DFT results

amorphous InGaZnO4 with one added Zn atom, q = +2, cell-to-cell mean | DFT (r2SCAN) (remark: a learned potential made the glass) | strain energy of the glass (at the transition state of migration): 3.06 eV